Relaxed structures from a DFT study of Mn substituting for Ti at the (113) twin boundary in C54 TiSi2

They can include metastable forms and reference structures, such as a clean host or a free molecule. Learned potentials proposed many of the starting structures, and made any amorphous part.

A periodic cell (MnSi96Ti47, net moment 1.3 μB), relaxed in r2SCAN with the first 20 atoms held:
144
Lattice="9.5151 0 0 3.6002 7.5218 0 0 0 28.5201" pbc="T T T"
Si 4.846 6.03 0.62
Si 9.604 6.03 0.62
Si 2.332 2.714 0.798
Si 7.089 2.714 0.798
Si 7.17 7.119 0.988
Si 11.927 7.119 0.988
Ti 4.736 3.611 1.325
Ti 9.494 3.611 1.325
Ti 1.089 0.76 1.959
Ti 5.847 0.76 1.959
Si 5.851 3.106 26.731
Si 10.609 3.106 26.731
Si 4.641 5.986 26.879
Si 9.398 5.986 26.879
Ti 3.598 1.864 27.319
Ti 8.355 1.864 27.319
Si 1.187 0.91 28.019
Si 5.945 0.91 28.019
Ti 2.397 4.916 28.019
Ti 7.155 4.916 28.019
Si 2.353 4.864 2.136
Si 7.11 4.864 2.135
Si 3.525 1.889 2.764
Si 8.283 1.889 2.764
Si 4.803 5.917 3.018
Si 9.56 5.918 3.017
Si 5.936 3.066 3.511
Si 10.693 3.065 3.511
Ti 7.15 7.044 3.674
Ti 11.908 7.044 3.673
Ti 3.543 4.15 4.31
Ti 8.299 4.152 4.308
Si 1.14 0.707 4.498
Si 5.898 0.708 4.498
Si 5.942 5.307 5.132
Si 10.699 5.306 5.128
Si 3.594 1.798 5.276
Si 8.35 1.802 5.272
Si 3.615 6.412 5.847
Si 8.374 6.416 5.845
Ti 5.956 2.938 6.056
Ti 10.715 2.939 6.055
Ti 2.37 0.036 6.636
Ti 7.128 0.04 6.633
Si 3.563 4.096 6.858
Si 8.316 4.1 6.851
Si 4.727 1.182 7.435
Si 9.484 1.183 7.423
Si 6.009 5.196 7.632
Si 10.768 5.201 7.619
Si 2.427 2.291 8.182
Si 7.192 2.297 8.187
Ti 8.357 6.349 8.394
Ti 3.608 6.353 8.394
Ti 4.787 3.427 9.009
Ti 9.549 3.434 8.983
Si 5.97 7.5 9.188
Si 10.708 7.515 9.181
Si 2.391 4.593 9.796
Si 7.16 4.589 9.819
Si 9.587 1.071 9.938
Si 4.822 1.042 9.966
Si 4.849 5.704 10.519
Si 9.623 5.68 10.48
Ti 2.412 2.25 10.717
Ti 7.127 2.225 10.732
Ti 11.968 6.798 11.294
Ti 7.184 6.793 11.356
Si 9.564 3.429 11.53
Si 4.77 3.441 11.584
Si 1.254 0.469 12.113
Si 5.983 0.341 12.234
Si 2.524 4.404 12.448
Si 7.352 4.403 12.464
Si 3.793 1.5 12.634
Si 8.51 1.502 12.609
Mn 9.615 5.524 12.806
Ti 4.822 5.686 13.058
Ti 5.994 2.614 13.743
Ti 10.713 2.619 13.73
Si 11.866 6.614 13.734
Si 7.712 6.436 13.852
Si 3.421 1.522 14.889
Si 8.286 1.504 14.865
Si 10.643 4.921 14.924
Si 6 4.842 15.074
Si 1.181 0.342 15.22
Si 5.898 0.477 15.311
Ti 8.341 3.949 15.536
Ti 3.547 3.973 15.519
Ti 7.155 6.825 16.239
Ti 11.975 6.789 16.206
Si 10.704 2.694 16.336
Si 5.954 2.706 16.394
Si 4.767 5.658 17.021
Si 9.54 5.658 16.972
Si 3.532 1.647 17.272
Si 8.276 1.62 17.255
Si 2.362 4.492 17.732
Si 7.143 4.496 17.747
Ti 1.173 0.501 17.924
Ti 5.925 0.499 17.93
Ti 9.54 3.387 18.538
Ti 4.779 3.396 18.565
Si 11.95 6.833 18.74
Si 7.188 6.836 18.76
Si 2.384 2.235 19.373
Si 7.147 2.231 19.373
Si 4.744 5.744 19.518
Si 9.499 5.734 19.511
Si 4.721 1.124 20.102
Si 9.48 1.116 20.093
Ti 2.384 4.595 20.291
Ti 7.143 4.59 20.297
Ti 5.972 7.493 20.894
Ti 10.728 7.49 20.882
Si 4.786 3.434 21.105
Si 9.544 3.43 21.093
Si 3.62 6.338 21.678
Si 8.379 6.337 21.677
Si 2.348 2.331 21.874
Si 7.104 2.328 21.872
Si 5.93 5.226 22.433
Si 10.687 5.221 22.428
Ti 4.755 1.169 22.644
Ti 9.513 1.171 22.64
Ti 3.576 4.082 23.255
Ti 8.335 4.078 23.253
Si 2.409 0.01 23.436
Si 7.167 0.008 23.43
Si 5.981 2.91 24.061
Si 10.738 2.91 24.061
Si 3.556 6.449 24.198
Si 8.314 6.446 24.197
Si 3.535 1.808 24.78
Si 8.293 1.807 24.778
Ti 5.988 5.259 24.968
Ti 10.746 5.26 24.966
Ti 1.187 0.704 25.584
Ti 5.945 0.703 25.582
Si 3.607 4.065 25.826
Si 8.365 4.064 25.825
Si 7.147 7.059 26.369
Si 11.906 7.059 26.367

A periodic cell (MnSi96Ti47, net moment 1.9 μB), relaxed in r2SCAN with the first 20 atoms held:
144
Lattice="9.5151 0 0 3.6002 7.5218 0 0 0 28.5201" pbc="T T T"
Si 4.846 6.03 0.62
Si 9.604 6.03 0.62
Si 2.332 2.714 0.798
Si 7.089 2.714 0.798
Si 7.17 7.119 0.988
Si 11.927 7.119 0.988
Ti 4.736 3.611 1.325
Ti 9.494 3.611 1.325
Ti 1.089 0.76 1.959
Ti 5.847 0.76 1.959
Si 5.851 3.106 26.731
Si 10.609 3.106 26.731
Si 4.641 5.986 26.879
Si 9.398 5.986 26.879
Ti 3.598 1.864 27.319
Ti 8.355 1.864 27.319
Si 1.187 0.91 28.019
Si 5.945 0.91 28.019
Ti 2.397 4.916 28.019
Ti 7.155 4.916 28.019
Si 2.343 4.867 2.135
Si 7.099 4.868 2.135
Si 3.519 1.897 2.767
Si 8.277 1.898 2.765
Si 4.785 5.923 3.017
Si 9.541 5.924 3.016
Si 5.919 3.075 3.514
Si 10.677 3.075 3.514
Ti 7.129 7.054 3.672
Ti 11.887 7.056 3.673
Ti 3.52 4.166 4.314
Ti 8.277 4.166 4.312
Si 1.113 0.721 4.499
Si 5.869 0.722 4.498
Si 5.913 5.325 5.135
Si 10.672 5.326 5.13
Si 3.557 1.815 5.278
Si 8.314 1.818 5.276
Si 3.579 6.436 5.852
Si 8.336 6.436 5.852
Ti 5.915 2.958 6.056
Ti 10.674 2.961 6.056
Ti 2.329 0.06 6.644
Ti 7.084 0.064 6.639
Si 3.516 4.123 6.86
Si 8.268 4.123 6.857
Si 4.681 1.212 7.438
Si 9.438 1.212 7.43
Si 5.955 5.22 7.633
Si 10.707 5.226 7.62
Si 2.374 2.323 8.187
Si 7.132 2.329 8.19
Ti 3.547 6.381 8.4
Ti 8.3 6.38 8.4
Ti 4.724 3.467 9.018
Ti 9.483 3.475 9.005
Si 2.296 0.011 9.193
Si 7.046 0.019 9.181
Si 2.317 4.632 9.794
Si 7.072 4.635 9.827
Si 9.511 1.107 9.941
Si 4.754 1.096 9.957
Si 4.771 5.731 10.546
Si 9.524 5.744 10.544
Ti 2.321 2.277 10.72
Ti 7.08 2.279 10.729
Ti 7.125 6.838 11.339
Ti 11.879 6.857 11.309
Si 4.684 3.467 11.601
Si 9.467 3.487 11.574
Si 1.169 0.461 12.111
Si 5.919 0.483 12.146
Si 2.389 4.478 12.335
Si 7.236 4.425 12.477
Si 3.661 1.533 12.642
Si 8.459 1.562 12.618
Ti 4.662 5.656 13.107
Ti 9.489 5.663 13.126
Ti 10.729 2.614 13.733
Si 11.81 6.737 13.737
Ti 5.911 2.636 13.773
Si 7.089 6.627 13.763
Si 8.284 1.5 14.878
Si 3.555 1.574 14.914
Si 11.016 4.762 15.035
Si 5.977 4.793 15.079
Si 1.25 0.386 15.236
Si 5.913 0.385 15.203
Ti 8.409 3.908 15.559
Mn 3.691 3.801 15.873
Ti 7.284 6.754 16.208
Ti 12.075 6.759 16.2
Si 1.283 2.624 16.389
Si 6.07 2.625 16.407
Si 4.853 5.606 17.049
Si 9.654 5.621 16.969
Si 3.599 1.559 17.321
Si 8.353 1.591 17.273
Si 7.216 4.447 17.758
Si 2.432 4.451 17.778
Ti 1.246 0.458 17.933
Ti 6.015 0.456 17.921
Ti 9.62 3.354 18.548
Ti 4.854 3.354 18.571
Si 7.26 6.786 18.753
Si 12.021 6.798 18.751
Si 2.447 2.198 19.397
Si 7.219 2.195 19.389
Si 4.809 5.703 19.543
Si 9.561 5.711 19.505
Si 4.79 1.085 20.101
Si 9.546 1.089 20.103
Ti 2.446 4.566 20.317
Ti 7.204 4.564 20.306
Ti 6.035 7.464 20.896
Ti 10.79 7.462 20.889
Si 4.843 3.402 21.117
Si 9.6 3.406 21.103
Si 3.673 6.319 21.692
Si 8.439 6.313 21.682
Si 2.395 2.301 21.89
Si 7.153 2.299 21.883
Si 5.979 5.204 22.438
Si 10.733 5.204 22.439
Ti 4.798 1.146 22.649
Ti 9.555 1.15 22.651
Ti 3.617 4.065 23.258
Ti 8.375 4.062 23.253
Si 6.044 7.513 23.441
Si 10.802 7.513 23.439
Si 6.015 2.9 24.066
Si 10.772 2.9 24.067
Si 3.584 6.432 24.206
Si 8.34 6.43 24.202
Si 3.564 1.797 24.779
Si 8.32 1.796 24.779
Ti 6.006 5.249 24.976
Ti 10.765 5.249 24.976
Ti 1.21 0.696 25.584
Ti 5.967 0.695 25.584
Si 3.62 4.058 25.829
Si 8.377 4.058 25.827
Si 7.16 7.056 26.37
Si 11.916 7.056 26.371

A periodic cell (MnSi96Ti47, net moment 2 μB), relaxed in r2SCAN with the first 20 atoms held:
144
Lattice="9.5151 0 0 3.6002 7.5218 0 0 0 28.5201" pbc="T T T"
Si 4.846 6.03 0.62
Si 9.604 6.03 0.62
Si 2.332 2.714 0.798
Si 7.089 2.714 0.798
Si 7.17 7.119 0.988
Si 11.927 7.119 0.988
Ti 4.736 3.611 1.325
Ti 9.494 3.611 1.325
Ti 1.089 0.76 1.959
Ti 5.847 0.76 1.959
Si 5.851 3.106 26.731
Si 10.609 3.106 26.731
Si 4.641 5.986 26.879
Si 9.398 5.986 26.879
Ti 3.598 1.864 27.319
Ti 8.355 1.864 27.319
Si 1.187 0.91 28.019
Si 5.945 0.91 28.019
Ti 2.397 4.916 28.019
Ti 7.155 4.916 28.019
Si 2.349 4.865 2.136
Si 7.107 4.866 2.135
Si 3.523 1.892 2.763
Si 8.28 1.892 2.764
Si 4.795 5.922 3.018
Si 9.554 5.92 3.017
Si 5.931 3.07 3.512
Si 10.688 3.071 3.513
Ti 7.144 7.05 3.673
Ti 11.9 7.049 3.675
Ti 3.534 4.158 4.309
Ti 8.291 4.158 4.306
Si 1.129 0.716 4.501
Si 5.887 0.715 4.498
Si 5.933 5.315 5.13
Si 10.685 5.313 5.131
Si 3.58 1.806 5.27
Si 8.335 1.808 5.27
Si 3.607 6.42 5.849
Si 8.359 6.423 5.848
Ti 5.938 2.948 6.057
Ti 10.699 2.946 6.061
Ti 7.114 0.046 6.634
Ti 2.353 0.056 6.648
Si 8.301 4.11 6.848
Si 3.539 4.109 6.857
Si 4.698 1.199 7.428
Si 9.473 1.188 7.424
Si 5.987 5.212 7.621
Si 10.752 5.203 7.631
Si 2.424 2.294 8.196
Si 7.172 2.307 8.172
Ti 3.579 6.351 8.4
Ti 8.342 6.362 8.394
Ti 4.774 3.435 8.986
Ti 9.52 3.444 8.989
Si 5.943 7.509 9.177
Si 10.689 7.518 9.186
Si 2.352 4.55 9.837
Si 7.133 4.602 9.795
Si 4.823 1.06 9.935
Si 9.536 1.082 9.928
Si 4.806 5.721 10.508
Si 9.593 5.698 10.501
Mn 2.345 2.232 10.644
Ti 7.123 2.252 10.711
Ti 7.171 6.809 11.315
Ti 11.944 6.79 11.312
Si 4.803 3.471 11.544
Si 9.507 3.443 11.556
Si 1.233 0.508 12.071
Si 5.933 0.462 12.132
Si 3.636 1.58 12.539
Si 2.512 4.41 12.494
Si 7.277 4.393 12.467
Si 8.497 1.501 12.603
Ti 9.54 5.639 13.028
Ti 4.777 5.669 13.016
Ti 5.913 2.612 13.733
Ti 10.715 2.595 13.747
Si 7.218 6.574 13.75
Si 11.941 6.614 13.76
Si 3.506 1.499 14.833
Si 8.264 1.501 14.866
Si 5.994 4.82 15.046
Si 10.763 4.817 15.055
Si 5.931 0.408 15.211
Si 1.186 0.423 15.283
Ti 8.36 3.932 15.549
Ti 3.605 3.919 15.569
Ti 7.24 6.779 16.204
Ti 12.002 6.778 16.219
Si 5.99 2.668 16.373
Si 10.749 2.669 16.389
Si 4.815 5.638 17.017
Si 9.569 5.634 17.017
Si 3.543 1.619 17.246
Si 8.302 1.615 17.265
Si 2.411 4.462 17.76
Si 7.168 4.459 17.754
Ti 1.198 0.485 17.93
Ti 5.955 0.482 17.91
Ti 4.811 3.37 18.557
Ti 9.567 3.372 18.564
Si 7.213 6.819 18.743
Si 11.971 6.818 18.751
Si 2.421 2.212 19.377
Si 7.169 2.211 19.38
Si 4.766 5.718 19.524
Si 9.524 5.722 19.523
Si 4.747 1.102 20.095
Si 9.502 1.105 20.103
Ti 2.406 4.578 20.303
Ti 7.164 4.578 20.301
Ti 5.994 7.476 20.887
Ti 10.751 7.476 20.891
Si 4.807 3.416 21.104
Si 9.564 3.417 21.107
Si 3.639 6.327 21.681
Si 8.397 6.327 21.68
Si 2.364 2.314 21.877
Si 7.122 2.315 21.878
Si 5.945 5.213 22.433
Si 10.703 5.214 22.435
Ti 4.772 1.158 22.644
Ti 9.529 1.158 22.646
Ti 3.59 4.072 23.254
Ti 8.347 4.072 23.255
Si 2.422 0 23.434
Si 7.18 0 23.436
Si 5.992 2.905 24.063
Si 10.751 2.905 24.063
Si 3.566 6.44 24.2
Si 8.323 6.441 24.2
Si 3.546 1.801 24.778
Si 8.303 1.802 24.779
Ti 5.995 5.254 24.97
Ti 10.752 5.254 24.971
Ti 1.196 0.699 25.583
Ti 5.953 0.7 25.584
Si 3.612 4.061 25.826
Si 8.37 4.062 25.826
Si 7.152 7.057 26.367
Si 11.909 7.057 26.37

A periodic cell (MnSi96Ti47, net moment 2.5 μB), relaxed in r2SCAN with the first 20 atoms held:
144
Lattice="9.5151 0 0 3.6002 7.5218 0 0 0 28.5201" pbc="T T T"
Si 4.846 6.03 0.62
Si 9.604 6.03 0.62
Si 2.332 2.714 0.798
Si 7.089 2.714 0.798
Si 7.17 7.119 0.988
Si 11.927 7.119 0.988
Ti 4.736 3.611 1.325
Ti 9.494 3.611 1.325
Ti 1.089 0.76 1.959
Ti 5.847 0.76 1.959
Si 5.851 3.106 26.731
Si 10.609 3.106 26.731
Si 4.641 5.986 26.879
Si 9.398 5.986 26.879
Ti 3.598 1.864 27.319
Ti 8.355 1.864 27.319
Si 1.187 0.91 28.019
Si 5.945 0.91 28.019
Ti 2.397 4.916 28.019
Ti 7.155 4.916 28.019
Si 2.351 4.865 2.135
Si 7.109 4.865 2.136
Si 3.525 1.891 2.765
Si 8.282 1.892 2.766
Si 4.799 5.92 3.018
Si 9.557 5.919 3.018
Si 5.932 3.069 3.513
Si 10.69 3.07 3.512
Ti 7.147 7.047 3.674
Ti 11.904 7.048 3.673
Ti 3.537 4.157 4.309
Ti 8.295 4.156 4.311
Si 1.135 0.713 4.498
Si 5.893 0.712 4.5
Si 5.936 5.312 5.132
Si 10.694 5.315 5.134
Si 3.586 1.806 5.274
Si 8.344 1.804 5.276
Si 3.606 6.423 5.847
Si 8.365 6.42 5.85
Ti 5.949 2.944 6.058
Ti 10.705 2.946 6.056
Ti 2.36 0.046 6.636
Ti 7.119 0.046 6.645
Si 3.551 4.108 6.853
Si 8.308 4.105 6.859
Si 4.717 1.192 7.431
Si 9.473 1.194 7.435
Si 5.999 5.208 7.629
Si 10.758 5.207 7.636
Si 2.417 2.309 8.181
Si 7.174 2.303 8.192
Ti 3.595 6.361 8.394
Ti 8.354 6.36 8.397
Ti 4.774 3.445 8.999
Ti 9.534 3.443 9.007
Si 2.341 0.001 9.182
Si 10.716 7.512 9.204
Si 2.383 4.617 9.815
Si 7.134 4.608 9.813
Si 4.807 1.077 9.951
Si 9.557 1.064 9.958
Si 4.829 5.715 10.516
Si 9.582 5.713 10.527
Ti 2.376 2.262 10.711
Ti 7.138 2.263 10.733
Ti 7.171 6.814 11.323
Ti 11.931 6.809 11.397
Si 4.755 3.449 11.568
Si 9.525 3.451 11.578
Si 1.218 0.467 12.126
Si 5.976 0.453 12.116
Si 2.552 4.403 12.511
Si 7.312 4.398 12.506
Si 3.732 1.512 12.611
Si 8.503 1.532 12.65
Ti 4.822 5.646 13.036
Ti 9.585 5.65 13.052
Ti 5.964 2.59 13.759
Ti 10.704 2.62 13.779
Si 7.236 6.589 13.753
Si 12.075 6.514 13.922
Si 8.244 1.438 14.904
Si 3.491 1.523 14.87
Si 6.033 4.798 15.055
Si 10.739 4.873 15.128
Si 1.18 0.335 15.191
Si 5.899 0.364 15.22
Ti 3.591 3.975 15.52
Ti 8.376 3.884 15.596
Ti 7.209 6.784 16.213
Mn 11.941 6.826 16.328
Si 5.975 2.642 16.385
Si 10.712 2.641 16.377
Si 4.772 5.648 17.012
Si 9.514 5.638 17.053
Si 3.533 1.611 17.268
Si 8.28 1.6 17.284
Si 2.395 4.441 17.743
Si 7.141 4.457 17.755
Ti 1.194 0.475 17.928
Ti 5.937 0.482 17.928
Ti 4.795 3.37 18.555
Ti 9.551 3.37 18.558
Si 7.201 6.818 18.748
Si 11.967 6.809 18.745
Si 2.402 2.217 19.383
Si 7.157 2.213 19.389
Si 4.744 5.73 19.511
Si 9.515 5.72 19.536
Si 4.732 1.107 20.102
Si 9.486 1.105 20.095
Ti 2.394 4.587 20.283
Ti 7.15 4.583 20.301
Ti 5.98 7.479 20.883
Ti 10.74 7.481 20.889
Si 4.793 3.42 21.101
Si 9.556 3.415 21.103
Si 3.63 6.327 21.68
Si 8.383 6.331 21.686
Si 2.355 2.317 21.878
Si 7.111 2.318 21.882
Si 5.935 5.217 22.432
Si 10.694 5.217 22.428
Ti 4.763 1.162 22.645
Ti 9.521 1.161 22.643
Ti 3.583 4.074 23.253
Ti 8.34 4.075 23.253
Si 2.416 0.003 23.433
Si 7.172 0.001 23.434
Si 5.985 2.906 24.064
Si 10.743 2.906 24.061
Si 3.56 6.442 24.199
Si 8.317 6.443 24.201
Si 3.539 1.803 24.779
Si 8.297 1.803 24.779
Ti 5.99 5.256 24.968
Ti 10.749 5.255 24.968
Ti 1.19 0.701 25.583
Ti 5.948 0.701 25.584
Si 3.609 4.063 25.826
Si 8.367 4.063 25.826
Si 7.149 7.057 26.369
Si 11.907 7.056 26.369

A periodic cell (MnSi96Ti47, net moment 2.3 μB), relaxed in r2SCAN with the first 20 atoms held:
144
Lattice="9.5151 0 0 3.6002 7.5218 0 0 0 28.5201" pbc="T T T"
Si 4.846 6.03 0.62
Si 9.604 6.03 0.62
Si 2.332 2.714 0.798
Si 7.089 2.714 0.798
Si 7.17 7.119 0.988
Si 11.927 7.119 0.988
Ti 4.736 3.611 1.325
Ti 9.494 3.611 1.325
Ti 1.089 0.76 1.959
Ti 5.847 0.76 1.959
Si 5.851 3.106 26.731
Si 10.609 3.106 26.731
Si 4.641 5.986 26.879
Si 9.398 5.986 26.879
Ti 3.598 1.864 27.319
Ti 8.355 1.864 27.319
Si 1.187 0.91 28.019
Si 5.945 0.91 28.019
Ti 2.397 4.916 28.019
Ti 7.155 4.916 28.019
Si 2.348 4.867 2.135
Si 7.106 4.867 2.135
Si 3.523 1.895 2.765
Si 8.281 1.896 2.765
Si 4.793 5.924 3.018
Si 9.551 5.923 3.017
Si 5.926 3.074 3.513
Si 10.682 3.076 3.514
Ti 7.141 7.053 3.675
Ti 11.897 7.054 3.672
Ti 3.529 4.163 4.312
Ti 8.287 4.164 4.312
Si 1.128 0.721 4.498
Si 5.883 0.72 4.5
Si 5.93 5.323 5.131
Si 10.685 5.324 5.131
Si 3.573 1.813 5.273
Si 8.331 1.812 5.272
Si 3.595 6.435 5.845
Si 8.355 6.434 5.853
Ti 5.933 2.958 6.055
Ti 10.693 2.957 6.056
Ti 2.343 0.061 6.643
Ti 7.106 0.057 6.645
Si 3.538 4.122 6.856
Si 8.293 4.12 6.86
Si 4.696 1.208 7.432
Si 9.453 1.21 7.435
Si 5.979 5.221 7.625
Si 10.738 5.221 7.632
Si 2.403 2.317 8.187
Si 7.16 2.319 8.179
Ti 3.574 6.376 8.39
Ti 8.344 6.376 8.403
Ti 4.752 3.461 9.005
Ti 9.512 3.455 9.008
Si 2.312 0.013 9.189
Si 7.08 0.008 9.208
Si 2.351 4.641 9.817
Si 7.106 4.629 9.803
Si 4.792 1.083 9.945
Si 9.527 1.057 9.955
Si 4.796 5.732 10.52
Si 9.552 5.718 10.529
Ti 2.324 2.286 10.722
Ti 7.093 2.276 10.709
Mn 11.898 6.823 11.249
Ti 7.154 6.823 11.325
Si 4.72 3.47 11.575
Si 9.47 3.45 11.572
Si 1.236 0.466 12.127
Si 5.96 0.456 12.119
Si 2.498 4.421 12.46
Si 7.226 4.415 12.451
Si 3.703 1.536 12.617
Si 8.461 1.46 12.568
Ti 4.722 5.659 13.053
Ti 9.482 5.651 13.061
Si 11.865 6.61 13.643
Ti 10.697 2.583 13.746
Ti 5.96 2.594 13.751
Si 7.134 6.609 13.764
Si 8.274 1.475 14.835
Si 3.508 1.47 14.881
Si 10.806 4.788 15.026
Si 6.011 4.809 15.052
Si 1.181 0.396 15.278
Si 5.955 0.406 15.267
Ti 3.627 3.882 15.602
Ti 8.381 3.894 15.578
Ti 12.031 6.749 16.162
Ti 7.284 6.754 16.219
Si 1.264 2.643 16.392
Si 6.024 2.652 16.395
Si 4.833 5.629 17.016
Si 9.602 5.624 17.006
Si 3.571 1.593 17.276
Si 8.317 1.593 17.252
Si 7.195 4.45 17.766
Si 2.432 4.453 17.764
Ti 1.221 0.469 17.936
Ti 5.979 0.467 17.934
Ti 4.829 3.36 18.564
Ti 9.585 3.356 18.56
Si 11.99 6.804 18.732
Si 7.235 6.802 18.756
Si 2.432 2.203 19.387
Si 7.195 2.202 19.379
Si 4.784 5.711 19.526
Si 9.542 5.709 19.519
Si 4.764 1.094 20.104
Si 9.517 1.091 20.101
Ti 2.422 4.57 20.304
Ti 7.181 4.568 20.309
Ti 6.009 7.468 20.893
Ti 10.768 7.466 20.886
Si 4.821 3.408 21.109
Si 9.578 3.407 21.107
Si 3.655 6.32 21.683
Si 8.414 6.32 21.683
Si 2.377 2.306 21.882
Si 7.133 2.305 21.879
Si 5.958 5.207 22.437
Si 10.716 5.206 22.435
Ti 4.783 1.152 22.65
Ti 9.541 1.152 22.648
Ti 3.601 4.067 23.256
Ti 8.359 4.066 23.255
Si 6.032 7.516 23.439
Si 10.789 7.516 23.436
Si 6.002 2.901 24.064
Si 10.759 2.902 24.064
Si 3.573 6.435 24.202
Si 8.33 6.435 24.201
Si 3.553 1.799 24.78
Si 8.31 1.798 24.779
Ti 6 5.251 24.974
Ti 10.758 5.251 24.973
Ti 1.201 0.697 25.584
Ti 5.959 0.697 25.583
Si 3.616 4.059 25.827
Si 8.373 4.059 25.827
Si 7.155 7.056 26.37
Si 11.913 7.056 26.37

A periodic cell (MnSi96Ti47, net moment 2.5 μB), relaxed in r2SCAN with the first 20 atoms held:
144
Lattice="9.5151 0 0 3.6002 7.5218 0 0 0 28.5201" pbc="T T T"
Si 4.846 6.03 0.62
Si 9.604 6.03 0.62
Si 2.332 2.714 0.798
Si 7.089 2.714 0.798
Si 7.17 7.119 0.988
Si 11.927 7.119 0.988
Ti 4.736 3.611 1.325
Ti 9.494 3.611 1.325
Ti 1.089 0.76 1.959
Ti 5.847 0.76 1.959
Si 5.851 3.106 26.731
Si 10.609 3.106 26.731
Si 4.641 5.986 26.879
Si 9.398 5.986 26.879
Ti 3.598 1.864 27.319
Ti 8.355 1.864 27.319
Si 1.187 0.91 28.019
Si 5.945 0.91 28.019
Ti 2.397 4.916 28.019
Ti 7.155 4.916 28.019
Si 2.349 4.867 2.136
Si 7.106 4.867 2.136
Si 3.523 1.895 2.766
Si 8.281 1.895 2.767
Si 4.795 5.922 3.018
Si 9.552 5.922 3.018
Si 5.927 3.073 3.514
Si 10.685 3.073 3.514
Ti 7.141 7.052 3.674
Ti 11.899 7.051 3.675
Ti 3.531 4.163 4.312
Ti 8.289 4.162 4.313
Si 1.128 0.718 4.5
Si 5.886 0.718 4.499
Si 5.928 5.321 5.135
Si 10.685 5.321 5.135
Si 3.575 1.813 5.275
Si 8.335 1.812 5.278
Si 3.597 6.431 5.853
Si 8.355 6.43 5.851
Ti 5.939 2.954 6.058
Ti 10.694 2.954 6.058
Ti 2.349 0.057 6.643
Ti 7.107 0.056 6.641
Si 3.54 4.116 6.858
Si 8.296 4.118 6.862
Si 4.707 1.205 7.431
Si 9.463 1.204 7.439
Si 5.985 5.217 7.632
Si 10.741 5.216 7.632
Si 2.402 2.319 8.188
Si 7.162 2.32 8.189
Ti 3.578 6.372 8.401
Ti 8.335 6.376 8.398
Ti 4.755 3.461 9.009
Ti 9.516 3.457 9.015
Si 2.329 0.012 9.19
Si 7.09 0.009 9.192
Si 2.352 4.622 9.815
Si 7.113 4.626 9.819
Si 4.788 1.091 9.948
Si 9.549 1.09 9.964
Si 4.808 5.727 10.533
Si 9.57 5.727 10.526
Ti 2.364 2.269 10.726
Ti 7.134 2.277 10.727
Ti 7.155 6.824 11.334
Ti 11.921 6.827 11.345
Si 4.72 3.471 11.575
Si 9.506 3.468 11.593
Si 5.98 0.47 12.103
Si 1.204 0.475 12.163
Si 2.488 4.37 12.512
Si 7.28 4.402 12.504
Si 3.762 1.506 12.602
Si 8.466 1.542 12.658
Ti 4.741 5.653 13.066
Ti 9.504 5.669 13.072
Mn 10.718 2.564 13.7
Ti 5.935 2.606 13.763
Si 7.132 6.596 13.761
Si 11.933 6.551 13.771
Si 8.108 1.44 14.906
Si 3.565 1.486 14.873
Si 10.75 4.747 15.027
Si 6.009 4.806 15.066
Si 1.168 0.383 15.178
Si 5.905 0.356 15.231
Ti 8.361 3.897 15.535
Ti 3.605 3.91 15.579
Ti 11.994 6.749 16.215
Ti 7.253 6.765 16.214
Si 10.77 2.646 16.34
Si 5.985 2.647 16.395
Si 4.817 5.635 17.017
Si 9.582 5.611 17.012
Si 3.534 1.61 17.263
Si 8.323 1.591 17.272
Si 2.402 4.449 17.764
Si 7.18 4.445 17.752
Ti 1.202 0.48 17.895
Ti 5.96 0.466 17.927
Ti 9.577 3.357 18.549
Ti 4.809 3.363 18.557
Si 7.219 6.801 18.747
Si 11.982 6.798 18.75
Si 2.416 2.203 19.379
Si 7.173 2.204 19.379
Si 4.773 5.714 19.522
Si 9.526 5.71 19.52
Si 4.746 1.096 20.096
Si 9.511 1.095 20.092
Ti 2.413 4.572 20.307
Ti 7.17 4.569 20.299
Ti 6 7.47 20.888
Ti 10.756 7.47 20.887
Si 4.812 3.409 21.103
Si 9.57 3.41 21.1
Si 3.645 6.323 21.68
Si 8.402 6.319 21.68
Si 2.367 2.309 21.878
Si 7.125 2.308 21.876
Si 5.95 5.208 22.432
Si 10.706 5.208 22.433
Ti 4.774 1.153 22.643
Ti 9.533 1.154 22.642
Ti 3.593 4.068 23.253
Ti 8.352 4.067 23.253
Si 6.024 7.518 23.435
Si 10.783 7.517 23.434
Si 5.996 2.901 24.061
Si 10.753 2.901 24.062
Si 3.568 6.437 24.199
Si 8.326 6.436 24.2
Si 3.548 1.799 24.777
Si 8.305 1.799 24.777
Ti 5.996 5.251 24.97
Ti 10.753 5.251 24.97
Ti 1.197 0.697 25.583
Ti 5.956 0.697 25.583
Si 3.614 4.06 25.826
Si 8.371 4.06 25.826
Si 7.153 7.056 26.367
Si 11.911 7.056 26.367
